W at the Σ5 (310)[001] symmetric tilt grain boundary in fcc Rh (1.09 solute atoms per nm²) was studied in r2SCAN (remark: this method missed its lab check), where its solute segregation energy from its most stable site in bulk Rh to the most favourable segregation site (negative for exothermic segregation) equals -0.23 eV.